1. a-InGaZnO₄, O atom (bonded to 2 In and 2 Zn at 1.90 to 2.35 Å), defect-free, melt-quenched sample 8: r²SCAN (remark: such values missed their lab check; a learned potential made the glass) C_Q(¹⁷O) 3.02 MHz, electric field gradient asymmetry parameter 0.77